Simulation summary

Calculations on orthorhombic YLa3Sb4 (Cmmm) with r2SCAN+rVV10 yield an atomic volume of 33.5 Å³ per atom.
With DFT-r2SCAN, we obtain for AmTa4O11 (P6322) a total magnetic moment per atom of 0.44 μB/atom.
Calculations on monoclinic CrTl2LiBr6 (P21/c) with r2SCAN+U+rVV10 yield an occupied Br 4p band centre relative to the VBM of -1.91 eV.
With r2SCAN+rVV10, we obtain for tetragonal Bi2RhY (P4/nmm) a volume dependence of the magnetic moment, ∂ln m/∂ln V of 1.68 and a bulk modulus B of 76.0 GPa.